DFT results

Compound, System, Functional, Remark, Thermodynamic threshold energy at 0 K [eV]
electron-induced dipolar dissociation of gaseous ReO₂Cl₃ into Cl⁻ and ReO₂Cl₂⁺, -, B2GP-PLYP-D3(BJ)//ωB97X-D3(BJ), not checked against measurements, 7.22
gas-phase dissociative ionization e⁻ + InCl2(dmae) → InCl2⁺ + dmae + 2 e⁻, dmae: 2-dimethylaminoethoxo, PBE0-D3(BJ)//ωB97X-D3(BJ), not checked against measurements, 11.84
reaction B(O)H(g) + e⁻ → BO⁻(g) + H(g), -, ωB97M-V//ωB97X-D3(BJ), not checked against measurements, 2.19
the gas-phase dissociative ionization e⁻ + AgCl(N2) → Ag(N2)⁺ + Cl + 2 e⁻, -, ωB97M-V//ωB97X-D3(BJ), not checked against measurements, 10.47
electron-impact cracking of BCl₂(PH₃) gas to BCl(PH₃)⁺ + Cl + 2e⁻, -, PBE0-D3(BJ)//ωB97X-D3(BJ), not checked against measurements, 11.38
gas-phase dissociative electron attachment e⁻ + MgH(OEt) → Mg(OEt) + H⁻, -, CCSD(T)//ωB97X-D3(BJ), not checked against measurements, 2.25
the gas-phase dissociative electron attachment e⁻ + GaCl2(NSi2H6) → GaCl2⁻ + NSi2H6, -, PBE0-D3(BJ)//ωB97X-D3(BJ), not checked against measurements, 0.78
gas-phase dissociative electron attachment e⁻ + WOCl4(PMe3) → WCl4(PMe3) + O⁻, -, PBE0-D3(BJ)//ωB97X-D3(BJ), not checked against measurements, 3.98
dissociation of an isolated ReCl₅ molecule into ReCl₄ and Cl⁻ upon capture of a free electron, -, PBE0-D3(BJ)//ωB97X-D3(BJ), not checked against measurements, -0.81
gas-phase dissociative attachment (e + TiCl₄(NH₃) → NH₃ + TiCl₄⁻), -, B2GP-PLYP-D3(BJ)//ωB97X-D3(BJ), not checked against measurements, -1.99
formation of rearranged Ir(SiH₃)(CO)⁺ from Ir(SiH₃)(CO)₂ by electron impact in the gas phase (other products: CO + 2e⁻), -, r²SCAN-D4//ωB97X-D3(BJ), not checked against measurements, 10.02
reaction CrOF₂(g) + e⁻ → CrOF⁻(g) + F(g), -, ωB97M-V//ωB97X-D3(BJ), not checked against measurements, 3.28